amorphous InGaZnO4 of low density (4.75 g/cm³), O atom (neighbours Ga at 1.92 Å (which has 4 O), In at 2.04 Å (5 O), In at 2.08 Å (4 O); 2.49 Å from the defect) at an O vacancy holding one H (charge -1; as H on metal; the missing O was bonded to 1 In, 1 Ga and 2 Zn; nearest metals Zn at 1.7 Å, Ga at 2.0 Å, Zn at 2.3 Å, In at 2.5 Å and Zn at 3.2 Å) by HSE06 on r2SCAN geometries (remark: such values missed their lab check; a learned potential made the glass; it may ionize in a larger cell; metals trap two of the electrons, and in HSE06 such forms are almost never as stable as charge +1) -> quadrupole coupling C_Q of ¹⁷O 5.62 MHz, field-gradient asymmetry η 0.22